Calculated properties

Crystal; Space group; Case; Method; Remark; Result
iron(II) carbonate; R-3c; at 5 GPa; LDA; without LO-TO splitting; highest optical phonon frequency at Γ 1432 cm^-1
delafossite CuRhO2; R-3m; +3% biaxial strain in the (0001) plane; PBEsol; doubtful; ε(0) 13.2